| Crystal | Symmetry | Theory | Result |
|---|---|---|---|
| BaAu2Sb2 | P21/m | r2SCAN+rVV10 | field gradient Vzz (Ba) 1.73 ×10²¹ V/m²; field gradient's asymmetry (Ba) 0.57; quadrupole coupling size (Ba) 9.85 MHz; highest NQR line (Ba) 5.18 MHz |
| monoclinic Li4MnSiO6 | C2, No. 5 | r2SCAN+U | field gradient Vzz (Mn) 1.30 ×10²¹ V/m²; field gradient's asymmetry (Mn) 0.01; quadrupole coupling size (Mn) 10.4 MHz; highest NQR line (Mn) 3.12 MHz; field gradient Vzz (Si) -0.34 ×10²¹ V/m²; field gradient's asymmetry (Si) 0.52 |
| tetragonal Y2Hf3Ge4 | P41212, No. 92 | r2SCAN | field gradient Vzz (Y) -2.20 ×10²¹ V/m²; field gradient's asymmetry (Y) 0.16 |
| orthorhombic RbPbPS4 | P212121, No. 19 | r2SCAN+rVV10 | field gradient Vzz (P) 1.05 ×10²¹ V/m²; field gradient's asymmetry (P) 0.35 |
| tetragonal YGeS | P4/nmm, No. 129 | r2SCAN | field gradient Vzz (S) -2.56 ×10²¹ V/m²; field gradient's asymmetry (S) 0.00; quadrupole coupling size (S) 4.29 MHz; highest NQR line (S) 2.15 MHz |
| orthorhombic K3AuTe | Cmcm, No. 63 | r2SCAN+rVV10 | field gradient Vzz (Te) -2.48 ×10²¹ V/m²; field gradient's asymmetry (Te) 0.29 |
| hexagonal Sc6FeS2 | P-62m, No. 189 | r2SCAN | field gradient Vzz (Fe) 1.90 ×10²¹ V/m²; field gradient's asymmetry (Fe) 0.00; field gradient Vzz (S) -1.40 ×10²¹ V/m²; field gradient's asymmetry (S) 0.00; quadrupole coupling size (S) 2.35 MHz; highest NQR line (S) 1.17 MHz |
| tetragonal Mg4As2O | I4/mmm, No. 139 | r2SCAN | field gradient Vzz (As) -1.72 ×10²¹ V/m²; field gradient's asymmetry (As) 0.00; quadrupole coupling size (As) 12.9 MHz; highest NQR line (As) 6.47 MHz; field gradient Vzz (O) 0.86 ×10²¹ V/m²; field gradient's asymmetry (O) 0.00 |